Calculated properties

- ordered HfS1.5Se0.5 [P3m1, #156], under biaxial strain of -3% in the (0001) plane: HSE (remark: doubtful: the step to a band edge, which was taken from another method's bands, may not hold here) calculated VBM–CBM gap 0.63 eV
- sodium nickel palladium arsenide Na4NiPdAs4 [C2/m, #12]: PET-OMat-S (machine-learned potential) cell volume per atom 22.2 Å³/atom
- lanthanum copper germanide LaCu2Ge2 [I4/mmm, #139]: GGA-PBEsol crystal density 7.761 g/cm³, ⟨d_NN⟩ 2.594 Å, a 4.177 Å, c-axis length 10.09 Å, average distance from the La site to its 16 nearest neighbors 3.243 Å [measured: a = 4.265, c = 10.17 Å (CeAl2Ga2 type)]
- scandium(III) oxide [Ia-3, #206], lattice parameters set to Lu2O3 values: PET-MAD-S 1.6 (machine-learned potential) lowest ω_opt(Γ) (< 0 if imaginary) 116.3 cm-1
- ordered BeI1.25Br0.75 [P1, #1], under biaxial strain of -0.5% in the (001) plane: LDA (remark: doubtful) m_e* 0.46 m_0
- Sb2Se2Te [R-3m, #166], under biaxial strain of +2% in the (0001) plane: PET-OMAD-S+D3(BJ) (machine-learned potential) lowest ω_opt(Γ) (< 0 if imaginary) 61.28 cm-1
- CaCd9Co2 intermetallic [P6/mmm, #191]: GGA-PBEsol crystal density 8.209 g/cm³, ⟨d_NN⟩ 2.773 Å, a 9.124 Å, c-axis length 3.282 Å, average first-shell bond length around the Cd site 2.970 Å
- rutile tin(IV) oxide, under biaxial strain of +0.8% in the (001) plane: HSE06@PBE calculated VBM–CBM gap 2.64 eV [measured: SnO2 (P42/mnm): band gap = 3.6 eV (n-type)]
- HfSn2SiO8 [Cmm2, #35], uniaxial [010] strain of -2.25%: GGA-PBEsol cell volume per atom 10.9 Å³/atom
- lead germanide PbGe3 [P-4m2, #115]: LDA cell volume per atom 26.7 Å³/atom
- halite (common salt): GW (G₀W₀@PBE) calculated minimum direct band gap 7.957 eV [measured: band gap = 8.97 eV]
- Nb4CN3 [Pm-3m, #221]: SCAN cell volume per atom 11.1 Å³/atom
- Bi2TaNbO8 [Pm]: GGA-PBEsol a 4.569 Å, lattice parameter b 3.207 Å, c-axis length 11.39 Å, crystal density 8.156 g/cm³, ⟨d_NN⟩ 2.040 Å, β (conventional cell) 90.25 degrees
- CuO [P63/mmc], at 0.5 GPa: PBE+D3(BJ) (remark: doubtful) N(E) within ~0.4 eV of E_F 0.941 states/eV per atom
- lead tin oxide PbSnO2 [P4mm, #99], under biaxial strain of +1.2% in the (001) plane: rev-vdW-DF2 lowest ω_opt(Γ) (< 0 if imaginary) 95.96 cm-1
- Si3C [P-4m2], +3.6% biaxial strain in the (001) plane, other dimensions held: SevenNet-0 (machine-learned potential) (remark: doubtful: it relaxed to a cell whose proportions differ from the given one's by over 8%) lowest ω_opt(Γ) (< 0 if imaginary) 225.3 cm-1
- indium gallium arsenide In4Ga3As7 [R3m, #160], ordered R3m structure with 29% unlike-atom pairs: WC calculated VBM–CBM gap 0.00 eV
- GeSi2O6 [C222, #21], under biaxial strain of +0.8% in the (010) plane: PBEsol+D3(BJ) m_e* 0.58 m_0
- lithium vanadium selenide Li2VSe2 [P-4m2, #115]: LDA N(E) within ~0.2 eV of E_F 0.520 states/eV per atom, spin polarization ratio near the Fermi energy 83.85 %, highest spin magnetic moment among all atomic sites 2.263 Bohr magnetons
- zinc-blende magnesium selenide: PET-OMat-S (machine-learned potential) Voigt–Reuss–Hill shear modulus 15.52 GPa, Hill-averaged Young's modulus 41.78 GPa, elastic stiffness constant C11 57.52 GPa, elastic stiffness constant C12 39.11 GPa, elastic stiffness constant C44 22.02 GPa, Poisson's ratio from the Hill-averaged bulk and shear moduli 0.346
- ordered Cd0.5Hg0.5Te [P3m1, #156]: LDA cell volume per atom 33.8 Å³/atom
- SrMg5EuSi3 [P4mm]: PBE+U formation enthalpy -0.28 eV atom⁻¹
- Ba6SiN2Te [P-6m2, #187]: MACE-MPA-0 (machine-learned potential) lowest ω_opt(Γ) (< 0 if imaginary) -50.93 cm-1
- GeTi3O8 [Cmmm, #65]: r2SCAN0 calculated minimum direct band gap 4.246 eV
- Fe7PtPd6 intermetallic [P4/mmm, #123], +1.5% equibiaxial strain in (001), other strain components zero: GGA-PBEsol N(E) within ~0.4 eV of E_F 0.786 states/eV per atom, spin polarization ratio near the Fermi energy -61.02 %, highest spin magnetic moment among all atomic sites 2.948 Bohr magnetons, mean in-plane stress σ_∥ (positive = tensile) 6.117 GPa
- TaSbS5 [P2/m, #10]: GGA-PBEsol formation enthalpy -0.22 eV atom⁻¹
- LiCdAuSn intermetallic [F-43m, #216]: GGA-PBEsol (remark: without LO-TO splitting) highest phonon wavenumber at q = 0 (without LO–TO splitting) 255 cm-1
- Pd4GeSi3 [Pm]: r²SCAN shortest Pd–neighbor distance in the first coordination shell 2.428 Å, maximum distance from Pd to its first-shell neighbors 2.989 Å
- scandium indium aluminum nitride Sc2InAlN4 [Pmmm, #47], P = 10 GPa: HSE calculated VBM–CBM gap 1.96 eV
- L11 PtPd [R-3m], -1% biaxial strain in the (0001) plane: PET-OMat-S (machine-learned potential) cell volume per atom 15.2 Å³/atom
- gallium aluminum telluride GaAlTe3 [C2/m, #12]: PW91 (remark: doubtful) N(E) within ~0.2 eV of E_F 0.127 states/eV per atom
- HfSi7C8 [P3m1, #156]: GGA-PBEsol m_e* 1.18 m_0